Crystal	Case	Method	Remark	Length of the H-Si bond created by the reaction, measured in the product [Å]
OH-terminated amorphous SiO2 (4.1 OH nm⁻²)	reaction C2F3O2* + H2 → CF3COOH + H* at a full inhibitor layer of CF3COOH (bound by CF3COOH + OH* → C2O2F3* + H2O; 3.4 per nm²), lateral cell area: 1.45 nm²	r2SCAN+rVV10	one patch of a glass that a learned potential made; the slab has a lower form	1.46